Computed values

MACE-MPA-0 (machine-learned potential) gives ordered Si₀.₅Sn₀.₅ [#225] a relative energy vs. the P3m1 polymorph of 179.9 meV per atom.